First-principles data

[r2SCAN+U] CrCaF6 (R-3) (remark: without LO-TO splitting): highest-frequency Γ mode without LO–TO splitting = 632 1/cm
[r²SCAN] ScGe2 (Cmcm) (remark: without LO-TO splitting): highest-frequency Γ mode without LO–TO splitting = 270 1/cm
[r²SCAN] stannite CuZn2GaSe4 (I-42m) (remark: without LO-TO splitting): highest-frequency Γ mode without LO–TO splitting = 242 1/cm
[r²SCAN] V2Zn3O8 (Cmce) (remark: without LO-TO splitting): highest-frequency Γ mode without LO–TO splitting = 899 1/cm
[r2SCAN+rVV10] Bi2Ge3S6 (R3m) (remark: without LO-TO splitting): highest-frequency Γ mode without LO–TO splitting = 305 1/cm
[r²SCAN] NbP2S8 (P-4n2) (remark: without LO-TO splitting): highest-frequency Γ mode without LO–TO splitting = 651 1/cm
[r²SCAN] Ga2Ni6Nd3 (Im-3m) (remark: has imaginary modes; without LO-TO splitting): highest-frequency Γ mode without LO–TO splitting = 236 1/cm
[r²SCAN] Au3Tm3Sb4 (I-43d) (remark: without LO-TO splitting): highest-frequency Γ mode without LO–TO splitting = 180 1/cm
[r²SCAN] Cr2Hf (Fd-3m) (remark: without LO-TO splitting): highest-frequency Γ mode without LO–TO splitting = 332 1/cm
[r²SCAN] Na2Ta2P6O21 (P63/m) (remark: without LO-TO splitting): highest-frequency Γ mode without LO–TO splitting = 1339 1/cm
[r2SCAN+rVV10] Ag5YTe4 (Immm) (remark: has imaginary modes; without LO-TO splitting): highest-frequency Γ mode without LO–TO splitting = 152 1/cm
[r2SCAN+rVV10] Al2Te5 (Cmc21) (remark: without LO-TO splitting): highest-frequency Γ mode without LO–TO splitting = 385 1/cm
[r2SCAN+U] Cs2MnSO4F3 (P21/c) (remark: without LO-TO splitting): highest-frequency Γ mode without LO–TO splitting = 1229 1/cm
[r2SCAN+rVV10] VAg3Se2S2 (Cmm2) (remark: without LO-TO splitting): highest-frequency Γ mode without LO–TO splitting = 397 1/cm
[r2SCAN+rVV10] ReHgO4 (P21/c) (remark: without LO-TO splitting): highest-frequency Γ mode without LO–TO splitting = 1001 1/cm
[r²SCAN] beta-SrNH (remark: without LO-TO splitting): highest-frequency Γ mode without LO–TO splitting = 3324 1/cm
[r2SCAN+rVV10] LiYB4H16 (P-42m) (remark: without LO-TO splitting): highest-frequency Γ mode without LO–TO splitting = 2587 1/cm
[r2SCAN+rVV10] Au2SrF12 (P-4m2) (remark: has imaginary modes; without LO-TO splitting): highest-frequency Γ mode without LO–TO splitting = 655 1/cm
[r²SCAN] Rb2Pt(CN)4 (Imma) (remark: without LO-TO splitting): highest-frequency Γ mode without LO–TO splitting = 2220 1/cm
[r²SCAN] Fe13Ge3 (Pm-3m) (remark: without LO-TO splitting): highest-frequency Γ mode without LO–TO splitting = 302 1/cm
[r²SCAN] Ti6Sr2O11N2 (Cm) (remark: without LO-TO splitting): highest-frequency Γ mode without LO–TO splitting = 1001 1/cm
[r²SCAN] pyrochlore Ti2Tb2O7 (remark: without LO-TO splitting): highest-frequency Γ mode without LO–TO splitting = 780 1/cm
[r2SCAN+rVV10] In3RbS5 (P2/m) (remark: without LO-TO splitting): highest-frequency Γ mode without LO–TO splitting = 352 1/cm
[r²SCAN] CaPtSn (Pnma) (remark: without LO-TO splitting): highest-frequency Γ mode without LO–TO splitting = 210 1/cm